Calculated properties

We ran RPBE//r2SCAN+rVV10 on the reaction Hf* + 4 F* + 2 SiCl4(g) → Hf vacancy + HfF2Cl2(g) + 2 SiFCl3(g) at a top Hf atom (originally bonded to 6 F; already out on the surface, 6.3 Å from its lattice site) on fluorinated m-HfO2(-111), F areal density 18.3 × 10¹⁴ cm⁻² (1.31 nm² cell of a rebuilt version of the surface) (remark: r2SCAN+rVV10 missed its lab check on which materials etch; the surface has many rebuilt forms, and lower ones may exist; the surface is metastable, as it has a lower form) and found that its net reaction energy per atom removed is 0.41 eV.
We ran RPBE//r2SCAN+rVV10 on the reaction Sn* + 4 F* + 2 H2(g) → Sn vacancy + SnH2F2(g) + 2 HF(g) at a top Sn atom (originally bonded to 6 F) on (001)-oriented SnF4 surface (simulation cell with a 1.65 nm² cross-section parallel to the surface) (remark: r2SCAN+rVV10 missed its lab check on which materials etch) and found that its net reaction energy per atom removed is 1.83 eV.
We ran rev-vdW-DF2//r2SCAN+rVV10 on the reaction Ga* + 3 F* + CH3SH(g) → Ga vacancy + GaF2(SCH3)(g) + HF(g) at a top Ga atom (originally bonded to 5 F) on GaF3(01-12) slab at its fivefold-coordinated site (simulation cell with a 2.01 nm² cross-section parallel to the surface) (remark: r2SCAN+rVV10 missed its lab check on which materials etch) and found that its net reaction energy per atom removed is 3.41 eV.
We ran rev-vdW-DF2//r2SCAN+rVV10 on the reaction Al* + 3 F* + 3 NH3(g) → Al(NH2)3(g) + 3 HF(g) at the added Al atom (originally bonded to 5 F) on α-AlF3(01-12) with one added AlF3 unit (1.92 nm² cell) (remark: r2SCAN+rVV10 missed its lab check on which materials etch) and found that its net reaction energy per atom removed is 5.80 eV.